DFT results

With r²SCAN, we obtain for the coincidence interface of RuAl(110) with Ta-terminated WC-type TaN(0001) (matched at 6:10 surface cells, rotated by 24.7°, TaN strained by 1.6% and -0.5%) (remark: an idealized interface) a shortest Al-N distance across the interface of 3.94 Å, a shortest Al-Ta distance across the interface of 2.65 Å, a shortest Ru-N distance across the interface of 3.70 Å and a shortest Ru-Ta distance across the interface of 2.45 Å.